Calculated properties

ZrO$_2$:Te (6.25 cat%) in the monoclinic P21/c phase, cell and ions relaxed to zero stress, single Zr$_{30}$Te$_2$O$_{64}$ SQS cell
functional: r2SCAN+rVV10
average Bader charge per Te atom: 2.49 e
average Bader charge per Zr atom: 2.68 e
average Bader charge per O atom: -1.34 e

dissociation of an isolated ZnF$_2$ molecule into ZnF and F⁻ upon capture of a free electron
functional: r2SCAN-D4//ωB97X-D3(BJ)
remark: not checked against measurements
0 K thermochemical threshold energy: 1.79 eV

gas-phase dissociation GeH2Me2⁺ → GeH2Me + CH3⁺
functional: ωB97M-V//ωB97X-D3(BJ)
remark: not checked against measurements
ΔE$_{diss}$(0 K): 3.49 eV

clean Pt(111) compared with amorphous SiO$_2$ with an OH density of 4.1 nm⁻², initial uptake of HfCl4 after the inhibitor acetylacetone (enol) (100 Pa; a full layer wherever it stays), p$_{precursor}$ = 10 Pa
functional: transition-state theory on r2SCAN+rVV10 (no better than guessing on published processes)
remark: this method missed its lab check on sticking probabilities; first steps on ideal surfaces, not a film's selectivity; one patch of a glass that a learned potential made; the slab has a lower form; this approach missed its lab check on selectivity
log10 of the ratio of the uptake rate on Pt(111) to that on SiO$_2$ at 150 °C: -0.2
log10 of the ratio of the uptake rate on Pt(111) to that on SiO$_2$ at 250 °C: -0.7
log10 of the ratio of the uptake rate on Pt(111) to that on SiO$_2$ at 350 °C: -1.2

bare Ru(0001), reaction SiMe2(nBu)(NMe2) → C8H20NSi* + H* (by C-H scission; SiMe2(nBu)(NMe2) = butyl(dimethylamino)dimethylsilane), 1.01 nm² cell, gas at 10 Pa
functional: transition-state theory on optB88-vdW//r2SCAN+rVV10
remark: r2SCAN+rVV10 missed its lab check on sticking probabilities; assumes that the H is carried off; crowded by its periodic images
log10(r$_{net}$ / s⁻¹) per site at 150 °C, competing reactions neglected: 4.3
log10(r$_{net}$ / s⁻¹) per site at 250 °C, competing reactions neglected: 4.3
log10(r$_{net}$ / s⁻¹) per site at 350 °C, competing reactions neglected: 4.2
log10(r$_{net}$ / s⁻¹) per site at 450 °C, competing reactions neglected: 4.0

ordered Ge$_{0.25}$Si$_{0.75}$ (No. 115), Ru interstitial, chemically ordered alloy
functional: HSE
remark: a lower state may be missing; less sure for a partly filled d or f shell; this method missed its lab check
E(0/+) - E$_{VBM}$: 0.14 eV
E$_{CBM}$ - E(0/+): 0.79 eV

4H-SiC, Mg replacing Si paired with a H interstitial, 4H polytype, charge +1, spin 1, on the quasi-cubic site of Si, about Cs symmetry, nucleus: H with 1 C at 1.09 Å, part of the defect, 4.47 Å from the atom with the most spin
functional: PBEsol on HSE06 geometries
¹H Fermi contact coupling: -1.25 MHz
T(¹H) (A∥ = A$_{iso}$ + 2T): 0.67 MHz
Voronoi spin population of the atom: 0.001 electrons

gaseous CdI2, name: cadmium diiodide
functional: B2GP-PLYP-D3(BJ)//ωB97X-D3(BJ)
remark: not checked against measurements
adiabatic ionization energy (AIE): 9.41 eV
AEA: 1.62 eV